NbPt3 (Pm-3m), on the lattice of NbCo3; hybrid DFT (HSE06) (remark: without LO-TO splitting); top zone-centre optical mode: 350 cm-1
MgHfIrGa (F-43m); SCAN; cell volume per atom: 16.2 A^3/atom
Al4 As2 N1 P1 (Pm); GFN1-xTB (tight binding); ΘD (elastic): 382.4 K
rubidium lithium iodide RbLiI2 (Cmcm); DFT (LDA); calculated Eg (direct): 3.654 eV
tantalum selenide Ta2Se3 (P21/m), -3% biaxial strain in the (010) plane; DFT (r2SCAN) (remark: without LO-TO splitting); top zone-centre optical mode: 287 cm-1
Zr4LiCu (Cmmm); AM05; calculated bandgap: 0.00 eV
Ge3 S8 Sn1 (P-4); DFT-PBEsol; direction-averaged n(0): 2.469; signed birefringence (nε − nω): 0.074
TaCrC (P3m1); r2SCAN+SOC; near-Fermi-level density of states (DOS, window half-width ≈ 0.2 eV): 0.428 states/eV per atom; mean Fermi speed: 3.999 10⁵ m/s
F6 N1 O2 Pt1 (Cmmm), at 4.5 GPa; DFT (LDA); net magnetization: 0.09 μB per atom
Ca2TiO4 (I4/mmm), on the lattice of Ca2SiO4; M06-SX; calculated bandgap: 4.54 eV
S1 Sn1 Te1 (P63mc); rVV10 (remark: without LO-TO splitting); top zone-centre optical mode: 248 cm-1
calcium magnesium telluride Ca4MgTe5 (R-3m); PET-OMAD-S (machine-learned potential); single-crystal elastic constant C44: 32.00 GPa; Poisson's ratio (Voigt–Reuss–Hill average): 0.234; longitudinal acoustic velocity (polycrystalline average): 4.041 km/s; polycrystalline transverse sound velocity: 2.380 km/s; ΘD (elastic): 252.8 K